formula & system & functional & remark & stable charge across the gap of GaN [e] \\
\hline
Si dangling bond (backed by three N) with the Si replaced by Sb, near the interface of Si3N4 on the polar faces of GaN & 1.0 Å into amorphous Si3N4 from interface 2 (N face, (000-1), of GaN) & TASK & one site in one model; shallow levels aren't counted & 0.00 \\